| Crystal | Space group | Theory | Atomic volume [A^3/atom] |
|---|---|---|---|
| PdSnF6 | Fm-3m | HSE | 18 |